Computed values

Calculations on O/H-Ge(110) (one H atop every surface Ge, 26.5 O per nm²) (1.36 nm² cell) with r2SCAN+rVV10 (remark: a rebuilt layer, which a real surface needn't reach) yield an average Bader charge before modification on lifted surface Ge bonded to 4 added O of 0.31 e and a mean q_Bader(Ge) after modification, lifted surface Ge bonded to 4 added O atoms of 2.51 e.
With r2SCAN+rVV10, we obtain for initially bare ZrN(100), after adsorbing 4.8 O per nm² (0.84 nm² cell) (remark: a rebuilt layer, which a real surface needn't reach) a mean QTAIM (Bader) atomic charge in the starting surface, surface Zr subsequently bonded to 2 added O of 1.99 e, a final-state mean Bader charge of surface zirconium bonded to 2 added O of 2.41 e, a starting mean length of the surviving Zr–N back bonds at surface Zr to which 2 added O will be bonded of 2.293 angstrom and a post-modification average Zr–N back-bond distance (unbroken bonds) at surface Zr sites with 2 added O of 2.067 angstrom.
With r2SCAN+rVV10, we obtain for NH2/NH-terminated β-Si3N4(10-10) (4.5/4.5 per nm²) after swapping 3.0 NH2 per nm² for Cl (1.32 nm² cell) a mean QTAIM (Bader) atomic charge in the starting surface, surface Si subsequently bonded to 1 added Cl of 3.21 e, a final-state mean Bader charge of surface silicon bonded to 1 added Cl of 3.17 e, a starting mean length of the surviving Si–N back bonds at surface Si to which 1 added Cl will be bonded of 1.733 angstrom and a post-modification average Si–N back-bond distance (unbroken bonds) at surface Si sites with 1 added Cl of 1.720 angstrom.